the reaction SiH3N(CH3)2* → N(CH3)2* + SiH3* on Ru/Si-terminated CsCl-type RuSi(110) precovered with 12.3 O per nm², 0.97 nm² cell by optB88-vdW//rev-vdW-DF2 (remark: the same calculation in rev-vdW-DF2 missed its lab check on clean surfaces' barriers; the surface itself rearranges; counts from the reactant's rearranged layer; the top may be too high, as its layer is in a higher form than the reactant's; the search may have missed a lower arrangement of the layer; may include a further rebuilding of the surface; it binds differently on the clean surface) → change in apparent activation energy relative to the clean surface, both measured from the gas phase 2.20 eV
cubic BN (F-43m), B recoil, bonded to 4 N, 184-atom cell at 0 K, kicked along [-1 1 0.2], 43° from pointing at a bonded neighbour, on a line that passes 0.3 Å from the B atom 2.5 Å ahead, one trajectory after a recoil of 117 eV by r²SCAN molecular dynamics → t(E_pot,max) 33.9 fs, recoil atom displacement at peak potential energy 3.95 Å, B–B distance of closest approach in the simulation cell 0.83 Å, minimum B–N pair separation r_min attained in the simulation box 0.81 Å, N–N distance of closest approach in the simulation cell 1.20 Å
aqueous etching reaction in which HF acts with H3PO4 to split the Si–N bond of Si(NH2)3-NHSiH3 (a model cluster for Si3N4), 3 further explicit waters, etchant at 1 mol/L, its parts already together, associative path by PBE0-D3(BJ)/SMD//B3LYP-D4 (remark: this method missed its lab check) → Gibbs energy at 25 °C of the fifth transition state, in which the silicon–nitrogen bond breaks, measured from the separate reactants -80.4 kJ mol⁻¹
cubic ZrC (Fm-3m), cadmium diffusion via vacancies, on C's site, paired with a vacancy of C by optB86b-vdW on r²SCAN geometries (remark: the same calculation in r2SCAN missed its lab check) → activation energy of diffusion at a fixed vacancy concentration 3.24 eV
Mo solute at the Σ9(114)[1-10] STGB in fcc Rh, one solute atom per 1.23 nm² by PBEsol (remark: the same calculation in r2SCAN missed its lab check) → ΔE_seg for the most stable segregation site, bulk Rh substitutional reference (negative = attractive) -0.21 eV
C substituting for O near the a-Al2O3/a-InGa3Zn2O8 interface, 1.8 Å into the amorphous InGa3Zn2O8 from interface 1 by r²SCAN (remark: one site in one model; one charge is only metastable; includes a wider rearrangement of the stack; an unsure charge correction; its depth differs with its charge; the same calculation in HSE06 missed its lab check) → defect level (+6/+4) above EV of a-InGa3Zn2O8 3.12 eV
perovskite phase of KTaO3, (110) film at -2% biaxial strain, space group Cmmm, pseudocubic axes a ≤ b by PBEsol on r²SCAN+rVV10 geometries (remark: not checked against measurements) → mean Born dynamical charge of potassium in the a direction 1.15 e, bb component of the Born effective charge tensor averaged over K sites 1.15 e, mean Z*cc(K) 1.16 e, mean Born dynamical charge of tantalum in the a direction 8.69 e, bb component of the Born effective charge tensor averaged over Ta sites 8.69 e, mean Z*cc(Ta) 8.82 e
SiClI3* → SiI3* + Cl* on Co/Si-terminated CoSi2(110) by rev-vdW-DF2 (remark: not checked against measurements) → ΔE of reaction with adsorbates at infinite separation -1.12 eV
amorphous oxide with a metal composition of In:Ga:Zn = 1:4:1, O atom (bonded to 1 In, 1 Ga and 1 Zn; 2.68 Å from the defect) at an O vacancy holding one H (charge +1; as H on metal; the missing O was bonded to 1 In, 1 Ga and 2 Zn; nearest metals Zn at 1.9 Å, Zn at 1.9 Å, In at 2.2 Å, Ga at 2.5 Å and Ga at 3.6 Å) by HSE06 on r²SCAN geometries (remark: such values missed their lab check; a learned potential made the glass) → nuclear quadrupole coupling constant C_Q of ¹⁷O 4.44 MHz
reaction of TaH3F2 with H2 to form TaH4F and HF in the gas phase by ωB97X-D3(BJ) → reaction entropy change ΔS at 298 K and a pressure of 1 bar 37.2 J/(mol K), zero-point energy correction to the reaction enthalpy 4.3 kJ mol⁻¹
β-Ga2O3 (C2/m), C on O's site next to S on O's site, charge +1, spin 1/2, on the O site with 3 Ga at a mean 1.91 Å and the O site with 3 Ga at a mean 1.91 Å, about C1 symmetry, nucleus: Ga with 3 O at 1.82 to 1.88 Å and 1 C at 1.94 Å, 1.94 Å from the atom with the most spin by PBEsol on HSE06 geometries (remark: this charge is never the stable one; the isotropic part lacks core polarization) → isotropic hf interaction constant a of ⁶⁹Ga -32.7 MHz, axial hyperfine coupling constant b of ⁶⁹Ga (with A∥ = a + 2b) 6.34 MHz
SiCl4(ads) → SiCl3(ads) + Cl(ads) on tetragonal WSi2(112) (Si termination, Si precoverage 14.5 nm⁻²), 1.24 nm² cell by RPBE//rev-vdW-DF2 (remark: not checked against measurements; an adsorbed state may be short-lived; the surface itself rearranges; the search may have missed a lower arrangement of the layer) → ΔE of reaction with adsorbates at infinite separation -1.50 eV
CH3 adsorbed on Al/Sc-terminated Al3Sc(111) precovered with 2.5 Me-amd per nm², 2.03 nm² cell, Me-amd: N,N'-dimethylacetamidinate by rev-vdW-DF2 (remark: this method missed its lab check on clean surfaces; the clean surface's cell may differ in width) → adsorption energy difference from the bare surface (positive if weaker) 0.18 eV
zincblende AlP (F-43m), palladium substitutional on aluminum, with the pure elements as reservoirs by HSE06 (remark: a hybrid suits this metal reservoir poorly; not checked against measurements) → ΔHf (EF = E_VBM + Eg/2) 2.80 eV, preferred defect charge q with the electron chemical potential at mid-gap -1 e, defect formation energy at the valence band maximum (q = +1) 2.33 eV, defect formation energy at the valence band maximum (q = 0) 2.87 eV, defect formation energy at the valence band maximum (q = -1) 3.95 eV, defect formation energy at the valence band maximum (q = -2) 5.93 eV
interstitial F at the metastable form of the coincidence interface of Si-terminated NiSi2(111) with N-terminated TiN(111), one solute atom per 0.88 nm², matched at 7:12 surface cells, rotated by 10.9°, TiN strained by -2.8% and -2.8% by RPBE (remark: not checked against measurements; an idealized interface, with no sites tried inside the TiN; the clean interface may be only metastable) → segregation energy at the most stable site, relative to an interstitial site in bulk NiSi2 (negative = favourable) -1.84 eV
bilayer of H-WSTe (S-W-Te from the bottom) on H-WSTe (Te-W-S from the bottom) sliding from AbA BaB to AbA CbC stacking, sites lettered from the bottom, anions in capitals by LDA (remark: not checked against measurements) → in-plane lattice constant held at the single-layer value 3.300 Å, sliding energy barrier from AbA CbC stacking 17.52 meV per unit cell, sliding barrier per area (out of AbA CbC stacking) 1.858 meV/Å², sliding barrier Eb from the AbA BaB state 16.39 meV per unit cell, peak interlayer shear stress (out of AbA CbC stacking) 549 MPa
oxidation of the Ge–Si bond in SiGe (modeled as a GeH3-SiH3 cluster) by H2O2 together with F⁻ in aqueous solution, 3 further explicit waters, etchant at 1 mol/L, its parts already together, multistep oxidation by LC-ωPBE-D3(BJ)/SMD//B3LYP-D4 (remark: this method missed its lab check; ωB97M-V's barriers for Ge and SiGe are far above those from measured etch rates) → Δ‡G at 25 °C (greatest increase from the reactants or any preceding local minimum) 135.8 kJ mol⁻¹, log10 k (Eyring, per bond, k in s⁻¹, 25 °C, 1 M preassociated etchant) -11.0
amorphous In-Ga-Zn oxide (In:Ga:Zn = 3:1:2), O atom (neighbours Ga at 1.98 Å (which has 4 O), Zn at 2.11 Å (4 O), In at 2.12 Å (5 O), Ga at 2.22 Å (5 O); 2.39 Å from the defect) at an O vacancy (charge 0; the missing O was bonded to 3 In and 1 Ga; nearest metals In at 1.5 Å, Ga at 1.8 Å, In at 2.3 Å, In at 2.4 Å and Zn at 3.0 Å), 1 eV broadening, energy scale calibrated to ZnO's measured peak by r²SCAN with half a core hole (remark: not checked against measurements; a learned potential made the glass; it may ionize in a larger cell) → σ_peak (O K-edge absorption, 1st of 3 peaks) 0.95 Mb, oxygen K-edge photoabsorption cross section at peak 2 of 3 0.93 Mb, σ_abs at the 3rd of 3 O K-edge peaks 0.57 Mb
rock salt AlN with Mg on 37.5% of the cation sites and Mo on 12.5% of the cation sites, stress-free, one quasi-random Al24Mg18Mo6N48 cell by r²SCAN (remark: not checked against measurements) → lattice parameter a 4.202 Å
the reaction dmap* → CH3N(CH3)CH2C(CH3)O* + H* on Al/Cu-terminated η2-CuAl(001) (axes b < c < a), dmap: 1-dimethylamino-2-propoxide by rev-vdW-DF2 (remark: not checked against measurements) → ΔE of reaction with adsorbates at infinite separation 0.26 eV
tetragonal (P42/nmc) Hf0.5Zr0.5O2 with Mg on 6.25% of the cation sites and compensating vacancies on 3.12% of the O sites, clamped to the polar phase's (111) plane at -2% biaxial strain, in its own lowest orientation, one quasi-random Hf15Zr15Mg2O62 cell by LDA (remark: the same calculation in r2SCAN+rVV10 missed its lab check; the tetragonal cell is distorted, and is tetragonal only on average) → tr(ε^S)/3 (static, relative) 29.9, out-of-plane static permittivity at fixed strain, fourfold axis about 55° from the film normal 29.5, ε_min^S (static, smallest principal value) 21.0, intermediate principal static dielectric constant at constant strain 30.1, largest principal static relative permittivity ε^S 38.6
AlAs (F-43m) with Cd on 6.25% of the Al sites (1.4×10²¹ cm⁻³), periodic array of neutral dopants, at the undoped r2SCAN lattice, no spin-orbit coupling by TASK on r²SCAN geometries (remark: the same calculation in HSE06 missed its lab check) → theoretical change in the gap between the host-like VBM and CBM on doping -0.110 eV
hafnon (HfSiO4), vacant oxygen site paired with a phosphorus substitutional on silicon, charge -1, atom: O with 1 P at 1.65 Å and 2 Hf at 2.12 to 2.30 Å, 1.6 Å from the defect by r²SCAN → net Bader charge on O in the ground state -1.42 e, change in O Bader charge relative to the perfect crystal 0.06 e
SiH3N(CH3)2 adsorbed on Si-terminated PtSi(011) (axes b < a < c) precovered with 3.8 CH2CHCH2 per nm², 1.58 nm² cell by rev-vdW-DF2 (remark: this method missed its lab check on clean surfaces; it binds differently on the clean surface) → adsorption energy difference from the bare surface (positive if weaker) 0.94 eV
hexagonal AlTi2C (P63/mmc), nickel diffusion via vacancies, on Al's site, paired with a vacancy of Al by PBEsol on r²SCAN geometries (remark: the same calculation in r2SCAN missed its lab check; a lower path may be missing) → activation energy of diffusion at a fixed vacancy concentration 0.69 eV
an intermediate of the gas-phase oxidative addition Ru(CH2CHCHCH2)(CO)2 + CH4 → RuH(CH2CHCHCH2)(CH3)(CO)2, singlet, with both the old and the new bonds by ωB97X-D3(BJ) → entropy relative to the separated reactants at 298 K and 1 bar -123.7 J/(mol K), Hirshfeld charge of the first reactant fragment -0.05 e
S on Si's site with added H near the interface of HfO2/SiO2 on Si0.75Ge0.25(001) strained to Si, 2.5 Å into the Si0.75Ge0.25 from interface 1, the upper (001) face of Si0.75Ge0.25 against SiO2 by HISS (remark: one site in one model; not checked against measurements) → E_bind of H (isolated-atom reference, positive = stable against loss of the atom), same charge 0 with and without the atom 2.84 eV
amorphous In-Zn-O with In:Zn = 1:1, O atom (neighbours In at 2.05 Å (which has 5 O), In at 2.09 Å (5 O), In at 2.21 Å (6 O)), defect-free, quenched sample 7, 1 eV broadening, energy scale calibrated to ZnO's measured peak by r²SCAN with half a core hole (remark: not checked against measurements; a learned potential made the glass) → σ_peak (O K-edge absorption, 1st of 4 peaks) 0.83 Mb, oxygen K-edge photoabsorption cross section at peak 2 of 4 0.82 Mb, σ_abs at the 3rd of 4 O K-edge peaks 0.81 Mb, σ_peak (O K-edge, peak 4 of 4) 0.47 Mb
amorphous oxide with a metal composition of In:Ga:Zn = 2:3:1, O atom (bonded to 1 In and 2 Ga; 3.38 Å from the defect) at interstitial H (charge +1; as a hydroxyl; nearest metals Zn at 2.3 Å, Zn at 2.4 Å, Ga at 2.4 Å, Ga at 2.5 Å and In at 3.0 Å) by LAK on r²SCAN geometries (remark: such values missed their lab check; a learned potential made the glass) → nuclear quadrupole coupling constant C_Q of ¹⁷O 3.21 MHz
CH3CHOH adsorbed on the (0001) surface of Ru precovered with 1.9 chd per nm², 1.59 nm² cell, chd: 1,3-cyclohexadiene by rev-vdW-DF2 → total net Bader charge summed over the adsorbate atoms -0.27 e, adsorption-induced work function change 0.16 eV, ω_max of the adsorbate (harmonic) 3426 cm-1
antipolar orthorhombic (Pbca) HfO2 doped with 6.25 cat.% Y, charge-compensated by oxygen vacancies on 1.56% of the O sites, clamped to the polar phase's (001) plane at +1% biaxial strain, in its own lowest orientation, one quasi-random Hf30Y2O63 cell by HSE06 on r²SCAN+rVV10 geometries (remark: not checked against measurements) → shift of the highest occupied level from its position in the polar Pca2_1 film, using anion alignment -0.11 eV, ΔE_CBM vs polar Pca21 film (anion alignment) 0.44 eV
gaseous thd, name: the neutral radical of the 2,2,6,6-tetramethyl-3,5-heptanedionato ligand by binary-encounter-Bethe (BEB) theory on G0W0 levels//ωB97X-D3(BJ) (remark: not checked against measurements) → electron energy at the peak of the ionisation cross section 78 eV